GFN1-xTB (tight binding) gives Mo4SSe7 in #8 (remark: doubtful: it relaxed to a cell whose proportions differ from the given one's by over 8%) a calculated smallest direct gap of 1.088 eV.

PBE+D3(BJ) gives wurtzite AlP in P63mc a volume of 20 Å³/atom.

DFT (PBEsol) predicts that BiMg2O12Sb3 in #35 has an elastic Debye temperature of 534.6 K.

PET-OMat-S (machine-learned potential) predicts that NbCr3C4 in Pmmm has a bulk modulus of 227 GPa.

MACE-MPA-0 (machine-learned potential) gives RuPtCu2Al8 in C222 a lowest optical phonon at the zone centre (negative if imaginary) of 66.91 cm⁻¹.

PET-OMAD-S (machine-learned potential) predicts that N2O3Ti3 in #8 (-0.5% biaxial strain in the (010) plane) has an energy relative to the unstrained cell of 0.579 meV/atom and a mean in-plane stress, positive in tension of -1.598 GPa.

SevenNet-l3i5 (machine-learned potential) gives C3Sn2Zn2 in #160 an energy of formation of 0.8 eV/atom.

MACE-MPA-0 (machine-learned potential) gives MoRu in #187 (-3.6% biaxial strain in the (0001) plane) (remark: without LO-TO splitting) a top optical phonon of 155 cm-1.

PET-OMat-S (machine-learned potential) gives B6Sr in #221 a lowest optical phonon at the zone centre (negative if imaginary) of 169.9 cm⁻¹.

MS2 predicts that CuIn2LiSe4 in #82 (-1% biaxial strain in the (001) plane) has a mean electron mass of 0.12 m_e.

DFT (r2SCAN) predicts that Ge4HfN8Si in #160 (-1.6% biaxial strain in the (10-10) plane) has a volume of 10 Å³/atom.

HSEsol gives Ge2HfO8Zr in #115 (on the lattice of HfZrTi2O8) a calculated smallest direct gap of 4.651 eV.